{"formula": "gas-phase dissociative ionization e⁻ + AsH2(SiMe3) → AsH2⁺ + SiMe3 + 2 e⁻", "xc": "r²SCAN-D4//ωB97X-D3(BJ)", "remark": "not checked against measurements", "thermodynamic energy threshold E_thr at 0 K [eV]": 12.47}
{"formula": "dissociative electron capture by Co(CO)3(NO) in the gas phase giving Co(CO)3 + NO⁻", "xc": "ωB97M-V//ωB97X-D3(BJ)", "remark": "not checked against measurements; spin-contaminated", "thermodynamic energy threshold E_thr at 0 K [eV]": 1.47}
{"formula": "electron-impact cracking of NiHF gas to NiH⁺ + F + 2e⁻", "xc": "r²SCAN-D4//ωB97X-D3(BJ)", "remark": "not checked against measurements", "thermodynamic energy threshold E_thr at 0 K [eV]": 13.09}
{"formula": "gas-phase dissociative ionization e⁻ + AlMe2(CH2tBu) → AlMe2 + CH2tBu⁺ (rearranged) + 2 e⁻", "xc": "ωB97M-V//ωB97X-D3(BJ)", "remark": "not checked against measurements", "thermodynamic energy threshold E_thr at 0 K [eV]": 9.86}
{"formula": "gas-phase DEA channel CF3CF=CHF + e⁻ → CF3CFCH⁻ + F", "case": "parent molecule: (Z)-1,2,3,3,3-pentafluoropropene", "xc": "B2GP-PLYP-D3(BJ)//ωB97X-D3(BJ)", "remark": "not checked against measurements", "thermodynamic energy threshold E_thr at 0 K [eV]": 2.92}
{"formula": "gas-phase dissociative ionization e⁻ + Rh(MeCp)(cod) → Rh(cod)⁺ + MeCp + 2 e⁻", "case": "cod: 1,5-cyclooctadiene", "xc": "PBE0-D3(BJ)//ωB97X-D3(BJ)", "remark": "not checked against measurements", "thermodynamic energy threshold E_thr at 0 K [eV]": 9.75}
{"formula": "electron-impact cracking of AuCl(CO) gas to Au(CO)⁺ + Cl + 2e⁻", "xc": "B2GP-PLYP-D3(BJ)//ωB97X-D3(BJ)", "remark": "not checked against measurements", "thermodynamic energy threshold E_thr at 0 K [eV]": 12.20}
{"formula": "gas-phase dissociative attachment (e + Fe(CO)2(NO) → CO + Fe(CO)(NO)⁻)", "xc": "ωB97M-V//ωB97X-D3(BJ)", "remark": "not checked against measurements; spin-contaminated", "thermodynamic energy threshold E_thr at 0 K [eV]": -0.13}
{"formula": "dissociative ionization of gaseous PtCl3 into PtCl2 + Cl⁺ + 2 e⁻ by electron impact", "xc": "CCSD(T)//ωB97X-D3(BJ)", "remark": "not checked against measurements", "thermodynamic energy threshold E_thr at 0 K [eV]": 14.70}
{"formula": "electron-impact fragmentation of SiFI2 gas into the cation SiFI⁺ and the atomic anion I⁻", "xc": "PBE0-D3(BJ)//ωB97X-D3(BJ)", "remark": "not checked against measurements", "thermodynamic energy threshold E_thr at 0 K [eV]": 7.98}
{"formula": "gas-phase dissociative ionization e⁻ + SnCl2(OEt) → SnCl2 + OEt⁺ (rearranged) + 2 e⁻", "xc": "r²SCAN-D4//ωB97X-D3(BJ)", "remark": "not checked against measurements", "thermodynamic energy threshold E_thr at 0 K [eV]": 7.77}
{"formula": "the gas-phase dissociative ionization e⁻ + SiCpMe → SiMe⁺ + Cp + 2 e⁻", "xc": "ωB97M-V//ωB97X-D3(BJ)", "remark": "not checked against measurements", "thermodynamic energy threshold E_thr at 0 K [eV]": 9.85}
{"formula": "dissociation of an isolated AlO(OH) molecule into Al(OH) and O⁻ upon capture of a free electron", "xc": "ωB97M-V//ωB97X-D3(BJ)", "remark": "not checked against measurements", "thermodynamic energy threshold E_thr at 0 K [eV]": 2.73}
{"formula": "electron-impact cracking of HfCl3(OSiH3) gas to HfCl2(OSiH3)⁺ + Cl + 2e⁻", "xc": "B2GP-PLYP-D3(BJ)//ωB97X-D3(BJ)", "remark": "not checked against measurements", "thermodynamic energy threshold E_thr at 0 K [eV]": 12.56}
{"formula": "the gas-phase dissociative ionization e⁻ + IrOCl3 → IrCl3 + O⁺ + 2 e⁻", "xc": "B2GP-PLYP-D3(BJ)//ωB97X-D3(BJ)", "remark": "not checked against measurements", "thermodynamic energy threshold E_thr at 0 K [eV]": 17.89}
{"formula": "ion-pair production in the gas phase (e + Ir(C2H4)(CO) → C2H4⁺ + Ir(CO)⁻ + e)", "xc": "ωB97M-V//ωB97X-D3(BJ)", "remark": "not checked against measurements; unsure, as CCSD(T) disagrees; includes a large, rough spin-orbit shift", "thermodynamic energy threshold E_thr at 0 K [eV]": 11.01}
{"formula": "the gas-phase dissociative ionization e⁻ + SiF2Br2 → SiF2Br + Br⁺ + 2 e⁻", "xc": "r²SCAN-D4//ωB97X-D3(BJ)", "remark": "not checked against measurements", "thermodynamic energy threshold E_thr at 0 K [eV]": 15.82}
{"formula": "gas-phase dissociative electron attachment e⁻ + Mg(NH2)(NEt2) → Mg(NEt2) + NH2⁻", "xc": "PBE0-D3(BJ)//ωB97X-D3(BJ)", "remark": "not checked against measurements", "thermodynamic energy threshold E_thr at 0 K [eV]": 2.89}
{"formula": "fragmentation of a free WS molecule into atomic tungsten and the S⁻ anion upon electron capture", "xc": "r²SCAN-D4//ωB97X-D3(BJ)", "remark": "not checked against measurements; includes a large, rough spin-orbit shift; a ground state's spin is unsure", "thermodynamic energy threshold E_thr at 0 K [eV]": 2.60}
{"formula": "the gas-phase dissociative ionization e⁻ + SiF3(OiPr) → SiF3 + OiPr⁺ (rearranged) + 2 e⁻", "xc": "PBE0-D3(BJ)//ωB97X-D3(BJ)", "remark": "not checked against measurements", "thermodynamic energy threshold E_thr at 0 K [eV]": 10.84}
{"formula": "Rh(PH3)⁺ + CO + 2e⁻ channel in electron ionization of gas-phase Rh(CO)(PH3)", "xc": "B2GP-PLYP-D3(BJ)//ωB97X-D3(BJ)", "remark": "not checked against measurements", "thermodynamic energy threshold E_thr at 0 K [eV]": 8.83}
{"formula": "gas-phase dissociative electron attachment e⁻ + ZnH(OEt) → Zn(OEt) + H⁻", "xc": "B2GP-PLYP-D3(BJ)//ωB97X-D3(BJ)", "remark": "not checked against measurements", "thermodynamic energy threshold E_thr at 0 K [eV]": 2.85}
{"formula": "the gas-phase dissociative electron attachment e⁻ + IrCl2Br → IrClBr + Cl⁻", "xc": "PBE0-D3(BJ)//ωB97X-D3(BJ)", "remark": "not checked against measurements", "thermodynamic energy threshold E_thr at 0 K [eV]": -0.89}
{"formula": "gas-phase DEA channel HOCH2CH2OH + e⁻ → HOCHCH2OH⁻ (as loosely bound fragments) + H", "case": "parent molecule: ethylene glycol", "xc": "r²SCAN-D4//ωB97X-D3(BJ)", "remark": "not checked against measurements", "thermodynamic energy threshold E_thr at 0 K [eV]": 1.17}